r2SCAN meta-GGA predicts that Sr2BiCu3O6 (space group P4/mmm) has a net magnetization of 0.00 μB per atom.
r2SCAN meta-GGA gives V2Rh3Ir3 (space group Amm2) a bulk modulus of 314 GPa.